Computed values

Sn2HfSiO8 (Cmm2, orthorhombic)
functional: DFT (PBE)
CBM effective mass: 0.32 mₑ

alpha-quartz SiO2 (P3221), +1.2% biaxial strain in the (0001) plane
functional: DFT (PBE)
CBM effective mass: 0.50 mₑ
observed: SiO2 (amorphous): electron mass 0.5 m_e (film, tunnelling effective mass, thermally grown thin oxide, Fowler-Nordheim tunnelling)

Bi4O4Cl3Br (Amm2), +1.5% biaxial strain in the (001) plane
functional: vdW-DF2
CBM effective mass: 0.40 mₑ

ordered Ga0.5Al0.5P (Pmc21, orthorhombic), -1.2% uniaxial deformation along [001]
functional: DFT (PBEsol)
CBM effective mass: 0.31 mₑ

GaAs, (001) in-plane biaxial strain of -0.8%
functional: GLLB-SC
CBM effective mass: 0.03 mₑ
observed: unstrained GaAs (cubic, F-43m): electron mass 0.067 m_e (300 K)

ordered In0.5Ga0.5S (P-6m2, hexagonal)
functional: PBE+D4
CBM effective mass: 0.15 mₑ

Ag2HfWS6 (R3, rhombohedral)
functional: rev-vdW-DF2
remark: doubtful: the gap is so narrow that the bands may be inverted
CBM effective mass: 0.51 mₑ

Ge2SbScS5 (P3m1)
functional: DFT-LDA
CBM effective mass: 0.74 mₑ

Pb2ScNbO6 (P4/mmm, tetragonal)
functional: vdW-DF-cx
remark: doubtful
CBM effective mass: 0.42 mₑ

ordered InGa0.5Al0.5O3 (P-6m2, hexagonal)
functional: r2SCAN meta-GGA
CBM effective mass: 0.26 mₑ

ordered In0.25Ga0.25Al0.5Sb (P1, triclinic), P1 site ordering, fraction of unlike pairs = 58%
functional: DFT (PBEsol)
remark: doubtful: the gap is so narrow that the bands may be inverted
CBM effective mass: 0.02 mₑ

ordered PbZr0.5Ti0.5O3 (P4mm, tetragonal), +2% uniaxial deformation along [100]
functional: DFT (PBE)
remark: doubtful
CBM effective mass: 0.91 mₑ

TaVO5 (Pm, monoclinic), lattice fixed to that of TaNbO5
functional: DFT-LDA
remark: doubtful
CBM effective mass: 0.62 mₑ

Cs4BiTaBr12 (P-3m1, trigonal)
functional: PW91
remark: doubtful
CBM effective mass: 2.43 mₑ

HfSnS4 (I-4, tetragonal)
functional: DFT (PBE)
CBM effective mass: 0.62 mₑ

ordered Hf0.25Zr0.5Ti0.25O2 (Pm, monoclinic), (001) in-plane biaxial strain of -1.5%
functional: DFT (PBE)
CBM effective mass: 1.30 mₑ

GeSi5N8 (Pm), +3% biaxial strain in the (001) plane, other dimensions held
functional: GFN1-xTB (tight binding)
CBM effective mass: 0.97 mₑ

MgSn2O5 (Cmcm, orthorhombic), at 5 GPa
functional: DFT (PBEsol)
CBM effective mass: 0.28 mₑ

HfTiGe2O8 (I-4), on the lattice of HfZrGe2O8
functional: DFT (PBEsol)
remark: doubtful
CBM effective mass: 5.83 mₑ

SiC (P3m1, trigonal), +1% uniaxial deformation along [0001]
functional: DFT (PBEsol)
CBM effective mass: 0.35 mₑ
observed: unstrained SiC (alpha, wurtzite, P63mc): electron mass 0.6 m_e (300 K)

Sc2GeSiO7 (Cm, monoclinic)
functional: vdW-DF-cx
CBM effective mass: 2.43 mₑ

Cu2InScO4 (P2/m, monoclinic)
functional: revTPSS
CBM effective mass: 0.65 mₑ

InAl5N6 (Cm, monoclinic), +2.4% (100) biaxial strain, out-of-plane dimension fixed
functional: r2SCAN meta-GGA
CBM effective mass: 0.27 mₑ

GeSiO4 (Fmmm), at 12 GPa
functional: DFT (PBEsol)
CBM effective mass: 0.59 mₑ

SnGe3O8 (Immm)
functional: PBE+D3
CBM effective mass: 0.20 mₑ

NaCa2V3O10 (P4/mmm, tetragonal)
functional: r2SCAN meta-GGA
CBM effective mass: 0.36 mₑ

ordered Al0.6In0.2Ga0.2N (R3m, rhombohedral)
functional: r²SCAN+rVV10
CBM effective mass: 0.37 mₑ

KCuAgI3 (Pmm2, orthorhombic)
functional: DFT (PBEsol)
CBM effective mass: 0.20 mₑ

ordered InTe0.25Se0.25S0.5, 2D sheet
functional: GLLB-SC
CBM effective mass: 0.24 mₑ

SnHfO2S (P4/mmm, tetragonal), at 4 GPa
functional: r2SCAN meta-GGA
CBM effective mass: 0.13 mₑ

ordered In0.5Al0.5N (P3m1, trigonal)
functional: r2SCAN meta-GGA
CBM effective mass: 0.17 mₑ

Cd5HgS2Se4 (P3m1, trigonal)
functional: PBE+D3
CBM effective mass: 0.06 mₑ